Computed values

monoclinic ZrO2(010) sandwiched between TiN(001) electrodes, O atom (bonded to 2 Zr at 1.99 to 2.01 Å and 1 Ti at 2.05 Å; 2.0 Å into the monoclinic ZrO2(010) from the electrode's outer plane) in a stack by r2SCAN ΔSCF (remark: atoms' shifts narrowly missed their lab check; one small model of the interface; the stack has a lower, rebuilt form; the stack's own moments are left out; the oxide's binding energies are probably too high) → oxygen 1s photoelectron binding energy E_b below the Fermi level, calibrated to one experimental reference line 530.98 eV
PSG with a cation fraction P/(P + Si) of 1/9 (model Si32P4O74), reaction P=O + HF → P(F)-OH of one molecule with one P=O bond, at one 1.45 Å bond picked for a low product, with the attacked P bonded to 4 O, and the double bond's O to 1 P, in the product by r2SCAN+rVV10 (remark: the glass is a bond-switching model) → distance from the attacked P to the double bond's O 1.59 Å, interatomic distance from the attacked P center to the F of the reacting molecule 1.66 Å, distance d(F–H) between the molecule's F and the H being transferred 2.09 Å, distance from the double bond's O to the transferred H 0.97 Å
O vacancy with added H near the amorphous Al2O3/amorphous InGa3Zn2O8 interface, 1.1 Å into the amorphous InGa3Zn2O8 from interface 1 by TASK (remark: one site in one model; a metastable level in HSE06; the passivant doesn't stay bonded at the defect; includes a wider rearrangement of the stack; the same calculation in HSE06 missed its lab check) → +2/+1 trap level above the valence band edge of amorphous InGa3Zn2O8 1.17 eV
bare ruthenium(0001), reaction C2H5O* → C2H5* + O* at a full inhibitor layer of ethanol (bound by EtOH → C2H5O* + ½ H2; 5.7 per nm²), 1.57 nm² cell by r2SCAN+rVV10 (remark: the reference surface relaxed to a lower form) → d_TS(O–C) of the bond cleaved in the reaction 1.95 Å, lower limit on the imaginary-mode wavenumber at the TS 526 1/cm